First-principles data

| Formula | Space group | Method | Remark | Highest-frequency Γ mode without LO–TO splitting [cm^-1] |
|---|---|---|---|---|
| Al5NiPdCa | Imm2 | PBEsol | without LO-TO splitting | 430 |
| BaRuP | P4/nmm | vdW-DF2 | without LO-TO splitting | 318 |
| Al3In2PAs4 | Cm | MACE-MPA-0 (machine-learned potential) | without LO-TO splitting | 393 |
| GaRuMnTa | F-43m | PBEsol | without LO-TO splitting | 243 |
| Ni5Co6Fe | Immm | MEAM (force field) | without LO-TO splitting | 311 |
| KGeF2Cl | P2_1/m | PBEsol | without LO-TO splitting | 538 |
| Al6IrSi2 | P-62m | PET-OMat-S (machine-learned potential) | without LO-TO splitting | 358 |
| AlNaP2Se6 | C2 | MACE-MPA-0+D3(BJ) (machine-learned potential) | without LO-TO splitting | 460 |
| PtBa6S5 | C2/m | PET-OMAD-S (machine-learned potential) | without LO-TO splitting | 206 |
| Mn5Nb4Zr | P4/mmm | PBEsol | without LO-TO splitting | 301 |
| In2AuSc3 | P4/mmm | PET-MAD-S 1.6 (machine-learned potential) | without LO-TO splitting | 208 |
| Ga2AuLa3 | P4/mmm | PBEsol | without LO-TO splitting | 130 |
| NiCo2La6 | P-31m | PET-OMat-S (machine-learned potential) | without LO-TO splitting | 153 |
| InCoTiHf | P4mm | PET-OMat-S (machine-learned potential) | without LO-TO splitting | 214 |
| Pt2YCa | Amm2 | PET-OMAD-S (machine-learned potential) | without LO-TO splitting | 220 |
| InTi3S6 | R-3 | MACE-MPA-0 (machine-learned potential) | without LO-TO splitting | 343 |